First-principles data

With ωB97M-V/SMD//B3LYP-D4, we obtain for the second transition state in the aqueous cleavage of the Ge-S bond of Ge(OH)3-SGeH3 (a cluster model of sulfur-passivated germanium) by water (3 further explicit waters, in pure water, associative path; at this point: Ge-S breaks) a Wiberg index of the scissile Ge–S bond to the leaving group of 0.16, a q_IAO(central Ge) of 1.73 e and a partial charge on the leaving sulfur from intrinsic atomic orbital analysis of -0.84 e.